Computed values

ωB97M(2) with measured sublimation enthalpies run on reaction Rh(EtCp)(chd)(g) + 13 O2(g) → Rh(s) + 13 CO2(g) + 17/2 H2(g), chd: 1,3-cyclohexadiene (remark: the same calculation in ωB97M-V missed its lab check) finished: reaction enthalpy at 298 K = -53.63 eV
ωB97M-V with measured sublimation enthalpies run on reaction IrH(PF3)4(g) + 1/2 N2H4(g) → Ir(s) + 4 PF3(g) + NH3(g) (remark: this method missed its lab check) finished: reaction enthalpy at 298 K = 1.40 eV
ωB97M-V with measured sublimation enthalpies run on reaction Ru(C6H6)(tmm)(g) + 2 CH3OH(g) → Ru(s) + 5 C2H4(g) + 2 CO(g), tmm: trimethylenemethane (remark: this method missed its lab check) finished: reaction enthalpy at 298 K = 1.16 eV
ωB97M-V with measured sublimation enthalpies run on the reaction Mo(N(CH3)2)4(g) + 20/3 O3(g) → Mo(s) + 8 CO2(g) + 12 H2(g) + 4 NO(g) (remark: this method missed its lab check) finished: reaction enthalpy at 298 K = -41.54 eV